Computed values

Ge, doped with 10^20.05 cm⁻³ Ga, grown at 900 °C was studied in r2SCAN (remark: in holes, at the solubility limit), where its log10 of the maximum achievable doping in cm⁻³ equals 20.94.